Computed values

When LiI in Fm-3m is calculated with vdW-DF-cx, the TO phonon frequency at Γ is 167 cm^-1. When LiI (Fm-3m) is measured, the zone-centre TO phonon is 144 cm⁻¹ (NaCl structure).